Computed values

Si: the Si(001) surface with 3 Ge and 1 Si added, structure a57764 by PBEsol -> net change in energy since the start -0.76 eV